## CsPbF2I in Pmmm
PET-MAD-S 1.6 (machine-learned potential) results
Hill shear modulus: 5.39 GPa
VRH Young's modulus: 15.13 GPa
Voigt-Reuss-Hill Poisson ratio ν_VRH: 0.404
polycrystalline longitudinal sound velocity: 2.497 km/s
isotropic aggregate VS: 1.003 km/s
Debye temperature from elastic constants: 107.3 K

## TiC in Immm, on the lattice of TiB
r²SCAN results
computed bandgap: 0.00 eV

## TiV2NbO8 in Pmmm, +1.6% uniaxial strain along [100], other dimensions held
PBE results
DOS within ~0.4 eV of EF: 0.505 states/eV per atom
near-EF spin polarization: 80.92 %
maximum spin magnetic moment on a single atom: 1.352 μB
energy difference ΔE with respect to the unstrained lattice: 3.206 meV atom⁻¹
uniaxial stress σ (positive in tension): 6.078 GPa

## TaWMo2N4 in P3m1, under uniaxial strain of +1% in the [0001] direction, other dimensions fixed
vdW-DF-C09 results
DOS within ~0.4 eV of EF: 0.417 states/eV per atom